First-principles data

According to DFT-r2SCAN, the (001) surface of La6Mg5Ga (space group Cmmm) (ending in 3 Mg over 3 La and, on the other side, ending in 3 La over Mg2Ga) has an averaged surface energy E_surf of 0.86 J/m² and a mean direction-averaged surface stress (tensile positive) of 1.1 N/m.

At the DFT-r2SCAN level, the (110) surface of α-SrSiO3 (space group C2/c) (ending in half a plane of Sr over O) shows an energy of occupied surface states above the valence band maximum of 0.92 eV, an unoccupied surface-state position below the conduction band edge of 0.67 eV and a direction-averaged surface stress (tensile positive) of -0.1 N/m.

According to DFT-r2SCAN, the orthorhombic Cu₃Sn(010) surface (space group Cmcm) (outermost layer Sn, subsurface Cu, 2 Cu, 2 Cu, Cu, Sn, Sn and Cu) has a vacuum work function of 4.5 eV.

According to PBE0, Lu on Hf's site next to W on Hf's site in monoclinic HfO2 (space group P21/c) has an Eb for Lu_Hf (q = -1) + W_Hf (q = +2) → (Lu_Hf–W_Hf) (q = +1) (energy cost of separating the pair) of 0.59 eV, an Eb for Lu_Hf (q = -1) + W_Hf (q = +1) → (Lu_Hf–W_Hf) (q = 0) (energy cost of separating the pair) of 0.33 eV, an Eb for Lu_Hf (q = -1) + W_Hf (q = 0) → (Lu_Hf–W_Hf) (q = -1) (energy cost of separating the pair) of 0.09 eV and an Eb for Lu_Hf (q = -1) + W_Hf (q = -1) → (Lu_Hf–W_Hf) (q = -2) (energy cost of separating the pair) of -0.26 eV.

According to DFT-HSE06, the vacancy-magnesium pair (VAl–MgAl) in wurtzite aluminum nitride (remark: Mg_Al–v_Al can rearrange into a lower defect) has a metastable donor level (+/0) above Ev of 0.33 eV and a metastable donor level (+/0) below Ec of 5.27 eV.

According to DFT-r2SCAN, the tetragonal LaNi₂Si₂(001) surface (space group I4/mmm) (outermost layer a half-occupied layer of La, subsurface Si) has an E_surf of 1.5 J/m².

At the DFT-r2SCAN level, monoclinic zinc arsenate (space group P2₁/c) shows a hull distance of 6 meV per atom, an E_coh per atom of 4.05 eV per atom and a mass density of 4.58 g/cc. In the lab, Zn3(AsO4)2 (phase not stated) shows a density of 4.913 g/cm³ (288 K).

At the DFT-r2SCAN level, the triclinic CeHf₇O₁₆(113̄) surface (space group P1̄) (outermost layer 4 O, subsurface 4 O and 3 O) shows an E_surf of 1.2 J/m².

At the DFT-r2SCAN level, the (11-1) surface of Ca3La2Si4 (space group P21/c) (ending in half a plane of Ca over La) shows an E_surf of 1.0 J/m².

At the r2SCAN with HSE06 band edges level, a vacancy on the barium sublattice (VBa) in orthorhombic BaZn₂Si₂O₇ (space group Cmcm) (remark: further charges may be stable) shows an unpaired electron number in the q = -1 state of 1 and an unpaired electron number in the q = -2 state of 0.00.

At the r2SCAN+U level, the (100) surface of FeSnF4 (space group P-1) (ending in half a plane of Fe over F, from the bulk band edges) shows a CBM depth below vacuum of 2.7 eV.

According to DFT-r2SCAN, a self-trapped hole in Cs2LiAl3F12 (space group R-3m) has a self-trapping energy of 1.86 eV, a height of the level above the top of the valence band of 4.44 eV, a lattice distortion energy of 2.58 eV and a hopping barrier of 0.78 eV.

According to DFT-r2SCAN, the (10-10) surface of NiPtIrO6 (space group P-31c) (ending in PtO2 (out of PtIrO4) over IrO2 (out of PtIrO4) and Ni2O4) has an E_surf of 1.5 J/m².

According to DFT-r2SCAN, the (100) surface of FeSi-type RuSi (space group P213) (ending in Ru over Si) has a direction-averaged surface stress (tensile positive) of 3.4 N/m.

At the PBE0 level, the hafnium-aluminum pair (HfSi–AlSi) in alpha-quartz silica (remark: the host may rearrange around Al_Si–Hf_Si(+1)) shows an Eb for Al_Si (q = +1) + Hf_Si (q = 0) → (Al_Si–Hf_Si) (q = +1) (energy cost of separating the pair) of 0.06 eV.

According to DFT-r2SCAN, the hexagonal ZrNiGa(0001) surface (space group P6̄2m) (outermost layer Ni₂Ga₃, subsurface Zr₃Ni) has a vacuum work function of 4.5 eV.